First-principles data

adsorbate-free Mo (110) facet, C atom (bonded to 2 H and 2 C) of intact adsorbed EtCOOH, coverage 0.89 per nm²; r2SCAN on r2SCAN+rVV10 geometries; Bader charge of C (ground state) 0.06 e; Bader charge of C (with the core hole, counting its charge) -1.08 e; adsorbate's gain of Bader electrons with the core hole (which overstates the charge transfer) 0.48
hydrogen-terminated silicon (110) with one Si-H bond per top-layer atom, etch step (*Si)(*SiH)2Si(OH) + H2O(g) + H2O(g) → (*SiH)2Si(OH)2 + *SiH + H2O(g) (H2O breaking the Si-Si back bond, with a second H2O as the proton's relay), 1.25 nm² cell; rev-vdW-DF2//r2SCAN+rVV10 (remark: not checked against measurements); co-adsorption energy of both molecules before reaction (negative if bound) -0.78 eV; reaction energy (from the separated reactants to the separated products) -0.44 eV; reaction energy (from the separated reactants to the adsorbed products, before desorption) -0.89 eV; desorption energy of the gaseous product 0.44 eV
B33 ZrNi (Cmcm), r2SCAN structure, axes a < c < b; r2SCAN + spin-orbit coupling + Boltzmann transport with a constant mean free path (remark: not checked against measurements; the lattice has imaginary phonons at 295 K in one or more functionals); transverse orbital magnetoresistance Δρ/ρ (averaged over three axes, with field times mean free path at 100 T nm) 0.97 %; transverse orbital magnetoresistance Δρ/ρ (averaged over three axes, with field times mean free path at 1000 T nm) 30 %; longitudinal orbital magnetoresistance Δρ/ρ (averaged over three axes, with field times mean free path at 100 T nm) 0.52 %; longitudinal orbital magnetoresistance Δρ/ρ (averaged over three axes, with field times mean free path at 1000 T nm) 13 %
gas-phase dissociative electron attachment e⁻ + SiMe3(NMe2) → SiMe2(NMe2) + CH3⁻; PBE0-D3(BJ)//ωB97X-D3(BJ) (remark: not checked against measurements); thermochemical threshold energy at 0 K 3.77 eV
Cl on the Al site at the coincidence interface between IrAl(110) and Ta-terminated TaN(0001) in the WC structure, substituting on the most open Al site, one solute atom per 1.14 nm², matched at 9:16 surface cells, rotated by 5.9°, TaN strained by -0.4% and -4.2%; r²SCAN (remark: not checked against measurements; an idealized interface, with no sites tried inside the TaN); segregation energy from a substitutional site in bulk IrAl (negative if bound) -2.10 eV
cation-codoped polar orthorhombic HfO<sub>2</sub> containing Sc (6.25% of cation sites) and Ta (6.25% of cation sites), stress-free, one quasi-random Hf28Sc2Ta2O64 cell, single domain, axis 1 the long one and 3 along the polarization as counted from fluorite; r²SCAN (remark: not checked against measurements); piezoelectric constant e33 -1.27 C/m²; piezoelectric constant e31 -1.99 C/m²; piezoelectric constant e32 -1.49 C/m²; piezoelectric constant e15 -0.33 C/m²; piezoelectric constant e24 0.64 C/m²
a-InGaZnO (In:Ga:Zn = 10:1:1), O atom (bonded to 3 In; 3.04 Å from the defect) at an O vacancy (charge 0; the missing O was bonded to 4 In; nearest metals In at 2.0 Å, In at 2.0 Å, In at 2.5 Å, In at 3.0 Å and Zn at 3.4 Å); HSE06 on r2SCAN geometries (remark: such values missed their lab check; a learned potential made the glass; it may ionize in a larger cell); quadrupole coupling C_Q of ¹⁷O 4.24 MHz
CH<sub>2</sub>-bridged OSG (SiCOH) with CH<sub>2</sub> at 25% of the bridging sites (modeled as Si<sub>32</sub>C<sub>16</sub>O<sub>48</sub>H<sub>32</sub>), reaction Si-O + H2O → Si-OH + H-O of one molecule with one Si-O bond, at one 1.63 Å bond picked as typical, with the attacked Si bonded to 4 O, and the leaving O to 2 Si at an angle of 144° to the bond, in the product; r2SCAN+rVV10 (remark: the glass is a bond-switching model); distance from the attacked Si to the leaving O 3.43 Å; distance from the attacked Si to the molecule's O 1.63 Å; distance from the molecule's O to the transferred H 2.32 Å; distance from the leaving O to the transferred H 0.96 Å
Mg and Si co-doped wurtzite AlN (12.5% and 12.5% of cation sites, respectively), stress-free, one quasi-random Al36Mg6Si6N48 cell; r2SCAN+rVV10; static permittivity perpendicular to c (at fixed strain) 8.05; static permittivity along c (at fixed strain) 9.37
(Sc, F)-codoped Pbcn Hf<sub>0.5</sub>Zr<sub>0.5</sub>O<sub>2</sub> with 6.25% of the cations replaced by Sc and 3.12% of the anions by F, stress-free, one quasi-random Hf15Zr15Sc2O62F2 cell; GGA-PBEsol (remark: not checked against measurements); shortest edge of the pseudocubic cell 4.940 Å; middle edge of the pseudocubic cell 5.205 Å; longest edge of the pseudocubic cell 5.698 Å
gaseous MoCp(CO)(NO), name: carbonyl(cyclopentadienyl)(nitrosyl)molybdenum; ωB97M-V without VV10//ωB97X-D3(BJ) (remark: not checked against measurements); mean static electronic polarizability 18.5 Å³
AlN, strontium-on-aluminum substitution (Sr<sub>Al</sub>), charge -1, atom: N with 3 Al at 1.82 Å and 1 Sr at 2.30 Å, 2.3 Å from the defect; PBEsol ΔSCF on r2SCAN geometries (remark: such values missed their lab check); core-level N 1s binding-energy shift (relative to the perfect crystal) -1.53 eV
aqueous species GeF<sub>2</sub>(OH)<sub>3</sub>⁻, trigonal bipyramidal, singlet; B3LYP-D4/C-PCM with no outer waters; O-H bond length of the most positive H 0.970 Å; zero-point energy 118.9 kJ/mol; coordination number of Ge 5
Ga dangling bond (two As and one O neighbours) near the interface of Al<sub>2</sub>O<sub>3</sub> on Ga-terminated GaAs(001), 0.8 Å into the GaAs from interface 1, the upper cation-terminated (001) face of GaAs against Al2O3, total charge -1, reaction: Ga-H + H in a bond of the channel → bare Ga + H2; r²SCAN (remark: one path at one site in one model; the H2 is bound to the site; an end point may not be fully relaxed; the path dips below its start; not checked against measurements); energy of the initial state relative to the neutral dangling bond alone, H2 in the gas and an electron at the conduction edge of GaAs -0.36 eV
PCl3 adsorbed on Ir(111), with a quarter layer of O in fcc hollows (2×2), coverage 0.98 per nm², intact; r2SCAN+rVV10 (remark: at best metastable, as a reacted form is lower in r2SCAN+rVV10); shortest bond from adsorbate P to surface Ir 2.18 Å; largest change in P-Cl bond length on adsorption -0.021 Å
freestanding (100)-oriented monoclinic Hf<sub>0.5</sub>Zr<sub>0.5</sub>O<sub>2</sub> (P21/c) thin film with a thickness of 6 cation layers, Hf and Zr in alternate planes, with 1 × (O added as a peroxide) on each face per 27 Å² cell; HSE06 on r2SCAN+rVV10 geometries (remark: not checked against measurements); surface energy (mean of both faces, relative to the crystal and free O2 at 0 K) 2.1 J/m2; energy relative to the bulk monoclinic (P21/c) phase and free O2 at 0 K 587.3 meV per cation; energy change from the bare film (per O added as a peroxide, taking up O2, negative if favorable) 0.587 eV; magnitude of the difference between its faces' vacuum levels 0.99 eV; change in ionisation energy from the bare film (from the bulk band edge, mean of both faces) 0.63 eV
Y/Nb co-doped tetragonal ZrO<sub>2</sub> (P42/nmc) with 6.25% Y and 6.25% Nb on the cation sites, stress-free, one quasi-random Zr28Y2Nb2O64 cell; GGA-PBEsol (remark: not checked against measurements); shortest edge of the pseudocubic cell 5.075 Å; middle edge of the pseudocubic cell 5.093 Å; longest edge of the pseudocubic cell 5.177 Å
a-Si<sub>3</sub>N<sub>4</sub> with 4.3 F/nm² and 4.3 NH/nm², reaction HfCp(NMe2)3 → Hf(C5H5)(NMe2)2* + NMe2* (opening one of the surface's Si-N bonds; HfCp(NMe2)3 = (cyclopentadienyl)tris(dimethylamido)hafnium), 1.16 nm² cell; ωB97M-V//r2SCAN+rVV10 (remark: not checked against measurements; its edge-sharing tetrahedra may be unusually reactive; one patch of a glass that a learned potential made; the slab has a lower form); reaction energy (from the separated reactants to the adsorbed products) -1.27 eV
gas-phase dissociation ZnEt(OiPr)⁻ → ZnEt⁻ + OiPr; ωB97M-V//ωB97X-D3(BJ) (remark: not checked against measurements; the ion is at best metastable); dissociation energy at 0 K 2.85 eV
gas-phase dissociation NEtMe → MeN=CH2 + CH3, parent molecule: ethylmethylaminyl radical; B2GP-PLYP-D3(BJ)//ωB97X-D3(BJ) (remark: not checked against measurements); bond dissociation energy at 0 K 0.95 eV
otherwise clean (2×4)-reconstructed (001) surface of InP with mixed dimers, reaction Cl* + H* → HCl(g) (recombinative desorption) at the two atoms of one dimer (In-Cl and P-H), 2.77 nm² cell; HSE06-D3(BJ)//r2SCAN+rVV10 (remark: r2SCAN+rVV10 missed its lab check on barriers; no saddle was found); activation barrier 1.60 eV
Si dangling bond back-bonded to one Ge, one O and one Si near the interface of HfO<sub>2</sub>/SiO<sub>2</sub> on Si<sub>0.5</sub>Ge<sub>0.5</sub>(001) pseudomorphically strained to Si, 0.7 Å into the Si0.5Ge0.5 from interface 1, the upper (001) face of Si0.5Ge0.5 against SiO2, total charge 0, reaction: Si• + H2 → Si-H + H; RPBE + transition-state theory with a kT/h prefactor (remark: one path at one site in one model; the released atom ends up bonded, not free; the same calculation in HSE06 missed its lab check); log10 of the zero-point-corrected forward rate per second (at 125 °C) 3.8; log10 of the zero-point-corrected forward rate per second (at 400 °C) 7.8
gaseous Mg(NH2)2⁺, doublet, cation of: diamidomagnesium; ωB97X-D3(BJ); zero-point energy 1.302 eV; lowest harmonic wavenumber 71 cm-1; highest harmonic wavenumber 3669 cm-1
MoOCl<sub>3</sub>···CH<sub>3</sub>Cl product complex formed by gas-phase abstraction from MoOCl<sub>4</sub> by CH<sub>3</sub>, doublet; ωB97X-D3(BJ); Mo-Cl distance (bond that the reaction breaks) 2.62 Å; Mo-Cl Mayer bond order (bond that the reaction breaks) 0.41; C-Cl distance (bond that the reaction forms) 1.79 Å; C-Cl Mayer bond order (bond that the reaction forms) 0.91